DFT results

Formula  Case  Functional  Remark  TS energy vs. gas-phase reactant [eV]
reaction (CH3)3CNH2* → CH3C(CH2)(CH3)NH2* + H* on Ru(0001) precovered with 1.3 COD per nm²  1.59 nm² cell, cod: 1,5-cyclooctadiene  r2SCAN+rVV10//rev-vdW-DF2  the same calculation in rev-vdW-DF2 missed its lab check on clean surfaces' barriers; any barrier to entering the layer is left out  -0.69
HCOOH* → HCO* + OH* on Mo(321) precovered with 10.8 F atoms/nm²  periodic surface cell of 1.11 square nanometres  rev-vdW-DF2  this method missed its lab check on clean surfaces' barriers; any barrier to entering the layer is left out  -0.23
reaction Ir(MeCp)(cod)* → Ir(cod)* + (MeCp)* on Ir(211) precovered with 1.1 (MeCp) per nm²  1.82 nm² cell, cod: 1,5-cyclooctadiene  r2SCAN+rVV10//rev-vdW-DF2  the same calculation in rev-vdW-DF2 missed its lab check on clean surfaces' barriers  -4.27